At the r2SCAN molecular dynamics level, the recoil ejection of H from the surface of slab of Si0.5Ge0.5(100)-(2×1) with each dimer atom capped by a single H and HCl subsequently added at an areal density of 2.4 nm⁻² (single recoil event of 3.322 eV, H knocked outward at 0° to the surface normal, starting 1.84 Å below the highest atom, 1 H-Ge bond to the substrate, 1.22 nm² supercell at 0 K) shows a rise of the H (at 2.26 fs) of 0.53 Å, a rise of the H (at 5.28 fs) of 1.05 Å, a rise of the H (at 9.81 fs) of 1.56 Å, a rise of the H (at 16.26 fs) of 2.06 Å and a rise of the H (at 24.59 fs) of 2.54 Å.